Simulation summary

Task: estimate the RPBE//r²SCAN+rVV10 result for the etch step (*O)3Si(OH) + HF(g) + HF(g) → (*O)3SiF + HF(g) + H2O(g) (HF replacing OH, with a second HF as the proton's relay) on a-SiO<sub>2</sub> with 2.1 OSiMe3/nm² and 2.1 OH/nm² (at the silicon atom originally bound to oxygen at 1.60, 1.61, 1.62 and 1.65 Å, with the 1.62 Å bond being cleaved, 1.45 nm² slab model) (remark: not checked against measurements; one patch of a glass that a learned potential made; one site of one small amorphous model).
Answer: total binding energy of the two coadsorbed reactants relative to the free molecules and surface (negative if bound) -0.31 eV, E<sub>rxn</sub> (non-interacting products minus non-interacting reactants) -0.22 eV, reaction energy from separated reactants to adsorbed products 0.02 eV and energy required to desorb both gaseous products -0.24 eV

Task: estimate the RPBE//r²SCAN+rVV10 result for the etch step (*N)2(*NH)SiF + HF(g) + iPrOH(g) → (*N)2SiF2···*NH2 + CH3(CH(CH3)(OH))(g) (HF adding across the Si-N back bond (to *NH), with iPrOH as the proton's relay) on β-Si<sub>3</sub>N<sub>4</sub> (0001) slab with 6.0 surface NH<sub>2</sub> and 6.0 surface NH per square nanometer (periodic surface cell, 1.50 nm² in area) (remark: not checked against measurements).
Answer: total binding energy of the two co-adsorbed molecules before reaction (negative if bound) -0.34 eV, energy of the separated products relative to the separated reactants 0.68 eV, reaction energy from the separated reactants to the adsorbed products, before desorption 0.59 eV and desorption energy (E<sub>des</sub>) of the gas-phase product 0.09 eV